DFT results

| crystal | system | method | remark | result |
|---|---|---|---|---|
| Y-substituted perovskite SrHfO3 (1 Y_Hf + 1 H_i per 8 f.u.) | lowest-energy config. found, stress = 0, SG P1, pseudocubic a ≤ b ≤ c | LDA | not checked against measurements; includes local shifts around the defects | avg. Hf polar shift ∥ a 0.014 Å; mean polar displacement Δ_Hf along b 0.006 Å; average polar displacement of Hf along c 0.006 Å; ionic polarisation (point-charge model, formal valences) 2.2 μC cm⁻² |
| perovskite (SrHfO3)_8 cell with 1 Sr missing and Ta occupying 2 of the Hf positions | lowest-energy config. found, stress = 0, SG P1, pseudocubic a ≤ b ≤ c | LDA | not checked against measurements; includes local shifts around the defects | avg. Hf polar shift ∥ a 0.002 Å; mean polar displacement Δ_Hf along b 0.007 Å; average polar displacement of Hf along c 0.021 Å |
| perovskite SrHfO3 with 1 Ca for Hf and 1 O vacancy in 8 formula units | lowest arrangement found, stress-free, space group P1, pseudocubic axes a ≤ b ≤ c | r2SCAN+rVV10 | not checked against measurements; includes local shifts around the defects | avg. Hf polar shift ∥ a 0.033 Å; mean polar displacement Δ_Hf along b 0.007 Å; average polar displacement of Hf along c 0.008 Å; ionic polarisation (point-charge model, formal valences) 4.9 μC cm⁻² |
| perovskite SrHfO3 with 1 La for Sr and 1 N for O in 8 formula units | lowest arrangement found, stress-free, space group Pm, pseudocubic axes a ≤ b ≤ c | r2SCAN+rVV10 | not checked against measurements; includes local shifts around the defects | avg. Hf polar shift ∥ a 0.001 Å; mean polar displacement Δ_Hf along b 0.002 Å; average polar displacement of Hf along c 0.000 Å; ionic polarisation (point-charge model, formal valences) 1.5 μC cm⁻² |
| Sc-substituted perovskite SrHfO3 (1 Sc_Hf + 1 H_i per 8 f.u.) | lowest-energy config. found, stress = 0, SG P1, pseudocubic a ≤ b ≤ c | LDA | not checked against measurements; includes local shifts around the defects | avg. Hf polar shift ∥ a 0.009 Å; mean polar displacement Δ_Hf along b 0.003 Å; average polar displacement of Hf along c 0.014 Å; ionic polarisation (point-charge model, formal valences) 2.5 μC cm⁻² |